At the r2SCAN level, cubic CdO2 (Pa-3, #205) shows a formation energy of -0.67 eV per atom.
According to PBEsol, monoclinic InGa2P2Sb (Cm, #8) has a formation energy of -0.16 eV per atom.
According to PBEsol, monoclinic AgPO3 (C2/m, #12) has a formation energy of -1.40 eV per atom.
According to PET-OMat-S (machine-learned potential), tetragonal PtCu4 (I4/m, #87) has a formation energy of -0.10 eV per atom.
At the SCAN level, YCuTe2 (P3m1) (remark: doubtful: it includes the strain energy of another functional's geometry) shows a formation energy of -1.00 eV per atom.
According to WC, rhombohedral CdGaAsS (R3m, #160) (remark: doubtful: it includes the strain energy of another functional's geometry) has a formation energy of -0.47 eV per atom.
According to PBEsol, Ta2NbRu2Cu (P4mm) has a formation energy of -0.12 eV per atom.
According to HSE06, tetragonal ordered In0.5Ga0.5Ni (P4/mmm, #123) has a formation energy of -0.32 eV per atom.
According to MS-B86bl, ZrSc2Al9 (P-3m1) has a formation energy of -0.45 eV per atom.
At the rVV10 level, trigonal InAl2NP2 (P3m1, #156) (remark: doubtful: it includes the strain energy of another functional's geometry) shows a formation energy of -0.50 eV per atom.
At the PBEsol+D3(BJ) level, orthorhombic Cu2GeS2Te (Imm2, #44) shows a formation energy of -0.20 eV per atom.
At the AM05 level, La2AsTe (P4/mmm) shows a formation energy of -1.56 eV per atom.